Calculated properties

Formula & System & Functional & Remark & Result \\
\hline
Ru(0001) (clean surface) & reaction Rh(acac)3 → Rh(acac)2* + acac* (Rh(acac)3 = tris(acetylacetonato)rhodium), slab cell with a surface area of 1.57 nm² & rev-vdW-DF2//r2SCAN+rVV10 & r2SCAN+rVV10 missed its lab check on barriers; from a constrained structure, not a true saddle & ΔE‡ relative to the separated reactants -2.62 eV \\
amorphous HfO2 surface bearing 6.7 OH groups per nm² & reaction [C7H5O2]* + HfCl4 → Cl* + [C7H5O2]HfCl3* at a full inhibitor layer of benzoic acid (bound by PhCOOH + OH* → C7H5O2* + H2O; 5.0 per nm²), less one molecule per cell,, slab cell with a surface area of 1.19 nm² & optB88-vdW//r2SCAN+rVV10 & not checked against measurements; an unconfirmed saddle; one patch of a glass that a learned potential made & ΔE‡ relative to the separated reactants -0.11 eV; activation barrier relative to the adsorbed state 0.56 eV \\
amorphous SiO2 surface bearing 4.1 OH groups per nm² & reaction O-H* + Hf(NMe2)4 → O-Hf(NMe2)3* + HNMe2 (Hf(NMe2)4 = tetrakis(dimethylamido)hafnium) at a full inhibitor layer of (dimethylamino)dimethyl(octyl)silane (bound by SiMe2(nOct)(NMe2) + H* → SiC10H23* + C2H7N; 2.8 per nm²), slab cell with a surface area of 1.45 nm² & ωB97M-V//r2SCAN+rVV10 & not checked against measurements; a higher saddle may lie on the way; an unconfirmed saddle; one patch of a glass that a learned potential made; the slab has a lower form & ΔE‡ relative to the separated reactants 1.24 eV; activation barrier relative to the adsorbed state 2.40 eV \\
bare W(110) & reaction Mo(cht)(CO)3 → Mo(cht)(CO)2* + CO* (Mo(cht)(CO)3 = tricarbonyl(cycloheptatriene)molybdenum) at a full inhibitor layer of butanal (bound by butanal → C4H7O* + ½ H2; 4.0 per nm²), less one molecule per cell,, 1.48 nm² cell & optB88-vdW//r2SCAN+rVV10 & not checked against measurements; a higher saddle may lie on the way; from a constrained structure, not a true saddle; the inhibitors move aside, over an unknown barrier & ΔE‡ relative to the separated reactants -1.98 eV; activation barrier relative to the adsorbed state 0.53 eV; shift of the transition-state energy by the inhibitor, inhibited less uninhibited surface, each at its best site 2.83 eV \\
Cu(111) (clean surface) & reaction [C4H9S]* + Ru(dmpd)2 → dmpd* + [C4H9S]Ru(dmpd) (Ru(dmpd)2 = bis(2,4-dimethylpentadienyl)ruthenium) at a full inhibitor layer of butanethiol (bound by BuSH → C4H9S* + ½ H2; 6.1 per nm²), less one molecule per cell,, slab cell with a surface area of 1.48 nm² & optB88-vdW//r2SCAN+rVV10 & not checked against measurements; an inhibitor lifts off the surface, over an unknown barrier; from a constrained structure, not a true saddle & ΔE‡ relative to the separated reactants 3.85 eV; activation barrier relative to the adsorbed state 4.67 eV \\
clean TiN(100) & reaction [C4H7O2]* + Ru(EtCp)2 → EtCp* + [C4H7O2]Ru(EtCp)* (Ru(EtCp)2 = bis(ethylcyclopentadienyl)ruthenium) at a full inhibitor layer of butanoic acid (bound by nPrCOOH → C4H7O2* + ½ H2; 5.6 per nm²), slab cell with a surface area of 1.78 nm² & rev-vdW-DF2//r2SCAN+rVV10 & not checked against measurements; from a constrained structure, not a true saddle & ΔE‡ relative to the separated reactants 7.82 eV; activation barrier relative to the adsorbed state 8.33 eV \\
Co(0001) (clean surface) & reaction [C4H9S]* + CoCp(CO)2 → [C4H9S]Co(C5H5)(CO)* + CO (CoCp(CO)2 = dicarbonyl(cyclopentadienyl)cobalt) at a full inhibitor layer of butanethiol (bound by BuSH → C4H9S* + ½ H2; 6.1 per nm²), slab cell with a surface area of 1.47 nm² & rev-vdW-DF2//r2SCAN+rVV10 & not checked against measurements; from a constrained structure, not a true saddle & ΔE‡ relative to the separated reactants 4.41 eV; activation barrier relative to the adsorbed state 4.71 eV \\
amorphous Al2O3 with 7.2 OH per nm² & reaction [C8H17O3P]H* + MoCl5 → [C8H17O3P]MoCl4* + HCl at a full inhibitor layer of octylphosphonic acid (bound by OctPO3H2 → OctPO3H2*; 4.5 per nm²), less one molecule per cell,, 1.11 nm² cell & r2SCAN+rVV10 & not checked against measurements; from a constrained structure, not a true saddle; one patch of a glass that a learned potential made; the products lie above the transition state; the reference layer relaxed to a lower form; the slab has a lower form & ΔE‡ relative to the separated reactants -0.73 eV \\